[r²SCAN+rVV10] TlPa₂O₆ in #164, (0001) slab: surface energy = 0.37 J/m²
[r²SCAN+rVV10] Ta3Ir4Al2Sb3 in Fmm2, (011) surface (remark: may be polar): surface energy = 2.08 J/m²
[DFT-r2SCAN] TlGa₂AlAs₄ in #82, (100) slab: surface energy = 0.62 J/m²
[DFT-r2SCAN] ZnAl₃₁As₃₁Po in #160, (112̄0) slab: surface energy = 0.81 J/m²
[r²SCAN+D4] Nb3Te2Br4 in P-1, (001) surface: surface energy = 0.10 J/m²
[r²SCAN+rVV10] Sc₂Hf₅S₁₃ in #146, (0001) slab: surface energy = 0.34 J/m²
[r²SCAN+rVV10] Cs₁₂Ag₅BiCuV₅Te₂₀Se₄ in #22, (001) slab: surface energy = 0.18 J/m²
[DFT-r2SCAN] Zn₃Al₅Re₄O₁₁N₅ in #160, (101̄4) slab: surface energy = 1.74 J/m²